Pb2ZrTiO6 [Pmm2, #25]
functional: LDA
remark: doubtful
harmonic mean of the directional hole effective masses: 0.513 m₀

LaIrSi3 [I4mm, #107], -2.25% biaxial strain in the (110) plane
functional: PBEsol
remark: without LO-TO splitting
maximum zone-center phonon frequency (no LO-TO splitting): 407 cm⁻¹

trigonal Se [P3221, #154]
functional: PBEsol+D3
lowest Γ-point phonon frequency excluding acoustic modes (imaginary reported as negative): 134.7 cm⁻¹

Co2NiAgAl4 [Pmmm, #47], -1% uniaxial strain along [100]
functional: PBE
density of states N(E) averaged over approximately EF ± 0.2 eV: 0.392 states/eV per atom
DOS spin polarization near EF: 5.51 %
maximum local spin moment: 0.575 μ_B